formula & space group & functional & remark & result \\
\hline
Nb$_2$PtS$_7$ & C2/m, monoclinic & r2SCAN+D4 & - & elongation of the equilibrium shape 1.53; flatness of the equilibrium shape 2.87; share of the equilibrium shape on its main form of face 60 %; mean surface energy of the equilibrium shape 0.31 J/m²; formation energy of a 5 nm particle -0.784 eV per atom \\
Sc2InSe & P63/mmc & r2SCAN+rVV10 & - & elongation of the equilibrium shape 1.6; flatness of the equilibrium shape 1; share of the equilibrium shape on its main form of face 50 %; mean surface energy of the equilibrium shape 1.02 J/m²; formation energy of a 5 nm particle -0.965 eV per atom; sphericity of the equilibrium shape 0.92 \\
Fe$_4$Co$_5$ & I4/mmm, tetragonal & r2SCAN+rVV10 & - & elongation of the equilibrium shape 1.04; flatness of the equilibrium shape 1; mean surface energy of the equilibrium shape 2.984 J/m²; formation energy of a 5 nm particle 0.119 eV per atom; sphericity of the equilibrium shape 0.96 \\
CoB & Pnma, orthorhombic & r2SCAN+rVV10 & - & elongation of the equilibrium shape 1.11; flatness of the equilibrium shape 1.09; share of the equilibrium shape on its main form of face 28 %; mean surface energy of the equilibrium shape 3.192 J/m²; formation energy of a 5 nm particle -0.110 eV per atom; sphericity of the equilibrium shape 0.94 \\
YZnSn & P6$_3$/mmc, hexagonal & r2SCAN+rVV10 & - & elongation of the equilibrium shape 1; flatness of the equilibrium shape 1.101; mean surface energy of the equilibrium shape 1.27 J/m²; formation energy of a 5 nm particle -0.475 eV per atom; sphericity of the equilibrium shape 0.94 \\
Ta$_5$Mo$_4$Mn & P4/mmm, tetragonal & r²SCAN & - & elongation of the equilibrium shape 1.01; flatness of the equilibrium shape 1; mean surface energy of the equilibrium shape 3.02 J/m²; formation energy of a 5 nm particle 0.227 eV per atom; sphericity of the equilibrium shape 0.95 \\
Gd$_5$Sb$_3$ & P6$_3$/mcm, hexagonal & r2SCAN+rVV10 & - & elongation of the equilibrium shape 1; flatness of the equilibrium shape 1.133; share of the equilibrium shape on its main form of face 29 %; mean surface energy of the equilibrium shape 1.03 J/m²; formation energy of a 5 nm particle -0.890 eV per atom; sphericity of the equilibrium shape 0.96 \\
V$_2$Fe$_3$Pt$_3$ & Pmmm, orthorhombic & r²SCAN & - & elongation of the equilibrium shape 1.006; flatness of the equilibrium shape 1.03; mean surface energy of the equilibrium shape 2.14 J/m²; formation energy of a 5 nm particle -0.187 eV per atom; sphericity of the equilibrium shape 0.93 \\
Ca2Co3O8 & C2/m & r²SCAN & - & elongation of the equilibrium shape 1.16; flatness of the equilibrium shape 1.11; share of the equilibrium shape on its main form of face 32 %; mean surface energy of the equilibrium shape 1.02 J/m²; formation energy of a 5 nm particle -1.758 eV per atom; sphericity of the equilibrium shape 0.92 \\
Y$_2$ReC$_2$ & Pnma, orthorhombic & r²SCAN & - & elongation of the equilibrium shape 1.07; flatness of the equilibrium shape 1.1; share of the equilibrium shape on its main form of face 37 %; mean surface energy of the equilibrium shape 1.748 J/m²; formation energy of a 5 nm particle -0.313 eV per atom; sphericity of the equilibrium shape 0.92 \\
Sc$_2$TeO$_6$ & P321, trigonal & r2SCAN+rVV10 & - & elongation of the equilibrium shape 1; flatness of the equilibrium shape 1.08; mean surface energy of the equilibrium shape 1.56 J/m²; formation energy of a 5 nm particle -2.618 eV per atom; sphericity of the equilibrium shape 0.953 \\
MgSeO$_4$ & Cmcm, orthorhombic & r²SCAN & - & elongation of the equilibrium shape 1.004; flatness of the equilibrium shape 1.32; share of the equilibrium shape on its main form of face 43 %; mean surface energy of the equilibrium shape 0.61 J/m²; formation energy of a 5 nm particle -1.512 eV per atom; sphericity of the equilibrium shape 0.92 \\
Sc$_8$Te & I4/mmm, tetragonal & r2SCAN+rVV10 & - & elongation of the equilibrium shape 1.05; flatness of the equilibrium shape 1; mean surface energy of the equilibrium shape 1.04 J/m²; formation energy of a 5 nm particle 0.017 eV per atom; sphericity of the equilibrium shape 0.92 \\
ThSiS & I4/mmm, tetragonal & r2SCAN+rVV10 & - & elongation of the equilibrium shape 1; flatness of the equilibrium shape 1.68; share of the equilibrium shape on its main form of face 43 %; mean surface energy of the equilibrium shape 1.06 J/m²; formation energy of a 5 nm particle -1.327 eV per atom; sphericity of the equilibrium shape 0.88 \\
Dy$_2$CoSi$_2$ & C2/m, monoclinic & r²SCAN & - & elongation of the equilibrium shape 1.24; flatness of the equilibrium shape 1.184; share of the equilibrium shape on its main form of face 31 %; mean surface energy of the equilibrium shape 1.34 J/m²; formation energy of a 5 nm particle -0.569 eV per atom \\
LiLa2ReO6 & P21/c & r2SCAN+rVV10 & - & elongation of the equilibrium shape 1.019; flatness of the equilibrium shape 1.05; share of the equilibrium shape on its main form of face 22 %; mean surface energy of the equilibrium shape 1.18 J/m²; formation energy of a 5 nm particle -2.795 eV per atom; sphericity of the equilibrium shape 0.94 \\
FeGeSbO$_6$ & P$\bar{3}$1c, trigonal & r2SCAN+U & - & elongation of the equilibrium shape 1; flatness of the equilibrium shape 1.25; mean surface energy of the equilibrium shape 1.10 J/m²; formation energy of a 5 nm particle -1.604 eV per atom; sphericity of the equilibrium shape 0.94 \\
Mg$_4$TiN$_4$ & P$\bar{1}$, triclinic & r²SCAN & - & elongation of the equilibrium shape 1.07; flatness of the equilibrium shape 1.119; share of the equilibrium shape on its main form of face 17 %; mean surface energy of the equilibrium shape 1.56 J/m²; formation energy of a 5 nm particle -1.022 eV per atom; sphericity of the equilibrium shape 0.91 \\
K2P2S6 & Immm & r2SCAN+rVV10 & - & elongation of the equilibrium shape 1.38; flatness of the equilibrium shape 1.152; share of the equilibrium shape on its main form of face 50 %; mean surface energy of the equilibrium shape 0.18 J/m²; formation energy of a 5 nm particle -0.756 eV per atom; sphericity of the equilibrium shape 0.85 \\
Y2InN & Cmcm & r²SCAN & - & elongation of the equilibrium shape 1.01; flatness of the equilibrium shape 1.04; share of the equilibrium shape on its main form of face 39 %; mean surface energy of the equilibrium shape 1.115 J/m²; formation energy of a 5 nm particle -1.035 eV per atom; sphericity of the equilibrium shape 0.92 \\
In$_4$Te$_3$ & Pnnm, orthorhombic & r2SCAN+rVV10 & - & elongation of the equilibrium shape 1.304; flatness of the equilibrium shape 1.03; share of the equilibrium shape on its main form of face 37 %; mean surface energy of the equilibrium shape 0.43 J/m²; formation energy of a 5 nm particle -0.264 eV per atom; sphericity of the equilibrium shape 0.93 \\
MAX-phase Zr$_2$InN & - & r²SCAN & - & elongation of the equilibrium shape 1.28; flatness of the equilibrium shape 1; share of the equilibrium shape on its main form of face 48.2 %; mean surface energy of the equilibrium shape 1.61 J/m²; formation energy of a 5 nm particle -0.998 eV per atom; sphericity of the equilibrium shape 0.93 \\
Mg$_6$Cd$_2$O & Fm$\bar{3}$m, cubic & r2SCAN+rVV10 & - & elongation of the equilibrium shape 1; flatness of the equilibrium shape 1; mean surface energy of the equilibrium shape 0.827 J/m²; formation energy of a 5 nm particle -0.463 eV per atom; sphericity of the equilibrium shape 0.96 \\
Ca$_2$Mn$_3$O$_8$ & C2/m, monoclinic & r²SCAN & - & elongation of the equilibrium shape 1.189; flatness of the equilibrium shape 1.17; share of the equilibrium shape on its main form of face 39 %; mean surface energy of the equilibrium shape 1.13 J/m²; formation energy of a 5 nm particle -2.417 eV per atom; sphericity of the equilibrium shape 0.92 \\
USn$_2$ & Cmmm, orthorhombic & r²SCAN & - & elongation of the equilibrium shape 1.08; flatness of the equilibrium shape 1.07; share of the equilibrium shape on its main form of face 39 %; mean surface energy of the equilibrium shape 0.933 J/m²; formation energy of a 5 nm particle -0.119 eV per atom; sphericity of the equilibrium shape 0.94 \\
Hf2Te3 & R-3 & r2SCAN+rVV10 & with most of the surface rearranged & elongation of the equilibrium shape 1.05; flatness of the equilibrium shape 1; share of the equilibrium shape on its main form of face 34 %; mean surface energy of the equilibrium shape 0.741 J/m²; formation energy of a 5 nm particle -0.744 eV per atom; sphericity of the equilibrium shape 0.93 \\
GaMoF$_6$ & R$\bar{3}$, rhombohedral & r2SCAN+U & - & elongation of the equilibrium shape 1.09; flatness of the equilibrium shape 1; share of the equilibrium shape on its main form of face 55 %; mean surface energy of the equilibrium shape 0.89 J/m²; formation energy of a 5 nm particle -2.769 eV per atom; sphericity of the equilibrium shape 0.91 \\
Ti5Ga2C3 & R-3m & r²SCAN & - & elongation of the equilibrium shape 1.13; flatness of the equilibrium shape 1; share of the equilibrium shape on its main form of face 42 %; mean surface energy of the equilibrium shape 2.173 J/m²; formation energy of a 5 nm particle -0.664 eV per atom; sphericity of the equilibrium shape 0.91 \\
fergusonite GdTaO$_4$ & C2/c, monoclinic & r²SCAN & - & elongation of the equilibrium shape 1.12; flatness of the equilibrium shape 1.443; share of the equilibrium shape on its main form of face 29 %; mean surface energy of the equilibrium shape 1.09 J/m²; formation energy of a 5 nm particle -3.394 eV per atom; sphericity of the equilibrium shape 0.91 \\
ZrFe$_3$ & P6$_3$/mmc, hexagonal & r²SCAN & - & elongation of the equilibrium shape 1; flatness of the equilibrium shape 1; share of the equilibrium shape on its main form of face 26 %; mean surface energy of the equilibrium shape 2.35 J/m²; formation energy of a 5 nm particle 0.125 eV per atom; sphericity of the equilibrium shape 0.98 \\
Zr2ZnAl3 & R-3m & r²SCAN & - & elongation of the equilibrium shape 1.05; flatness of the equilibrium shape 1; mean surface energy of the equilibrium shape 1.85 J/m²; formation energy of a 5 nm particle -0.336 eV per atom; sphericity of the equilibrium shape 0.97 \\
Sc$_5$Hf$_3$N$_8$ & R$\bar{3}$m, rhombohedral & r²SCAN & - & elongation of the equilibrium shape 1; flatness of the equilibrium shape 1; share of the equilibrium shape on its main form of face 100 %; mean surface energy of the equilibrium shape 1.56 J/m²; formation energy of a 5 nm particle -1.987 eV per atom; sphericity of the equilibrium shape 0.81 \\